We ran HSE06 on Ti on Hf's site near the interface of monoclinic HfO2(001) on amorphous SiO2 (0.8 Å into the monoclinic HfO2 from interface 2, at a site bonded to 7 O) (remark: one site in one model; this method missed its lab check) and found that its vertical 0→-1 transition level above the VBM of monoclinic HfO2 is 5.79 eV, its relaxation energy after the vertical transition from charge 0 to -1 is 1.24 eV, its vertical -1→0 transition level above the VBM of monoclinic HfO2 is 3.21 eV, its relaxation energy after the vertical transition from charge -1 to 0 is 1.34 eV and its ΔQ (0/-1) is 2.4 amu^½ Å.